Calculated properties

With r2SCAN+rVV10, we obtain for the graphite/ML MoS<sub>2</sub> contact a work of separation without relaxation of 0.337 J/m2, an interlayer distance of 3.39 Å, a work function Φ of the contact of 4.32 eV and a vacuum level shift on adding the 2D layer of 0.271 eV.
Calculations on a HfN(100)/BaS<sub>3</sub>(001) Schottky contact with r2SCAN+rVV10 with HSE06 band edges (remark: this method failed a lab check: a barrier's change between two metals on one substrate) yield a φ<sub>Bn</sub> of 0.424 eV and a φ<sub>Bp</sub> of 2.03 eV.